Computed values

Formula	Space group	System	Theory	Remark	Surface energy [J/m2]
Ta4PtNi (101) surface	P4/mcc	7.8-Å-thick slab	PBEsol	-	2.83
Nb2VWC3 (11-20) surface	R3m	7.7-Å-thick slab	r2SCAN+SOC	doubtful: it includes the strain energy of another functional's geometry	2.98
HfPtNiZn (100) surface	I-4m2	9.9-Å-thick slab	PBEsol	-	2.03
Ni3AgSn2Bi (010) surface	Cm	6.3-Å-thick slab	PET-OMat-S (machine-learned potential)	-	0.85
BaSr2Zn	P4/mmm	(110) surface, 11.2 Å film	r2SCAN+SOC	doubtful: it includes the strain energy of another functional's geometry	0.41
ordered MnCoSi0.5Ge0.5 (11-20) surface	P-6m2	6.0-Å-thick slab	LDA	doubtful: it includes the strain energy of another functional's geometry	2.54
KCdAs (100) surface	P4/nmm	11.3-Å-thick slab	PBEsol	-	0.46
Sc2Au3In (10-10) surface	P-3m1	12.3-Å-thick slab	HSE06	doubtful: it includes the strain energy of another functional's geometry	1.19
Co2CuAl3 (101) surface	P4/mmm	8.1-Å-thick slab	HSE06	doubtful: it includes the strain energy of another functional's geometry	1.67
SrRhCoSi2 (100) surface	I-4m2	6.0-Å-thick slab	BLYP	doubtful: it includes the strain energy of another functional's geometry	1.13
GaAlBAs3	Imm2	(100) surface, 11.3 Å film	SCAN	doubtful: it includes the strain energy of another functional's geometry	0.74
TiVAl2 (110) surface	P4/mmm	5.8-Å-thick slab	PBEsol	-	1.90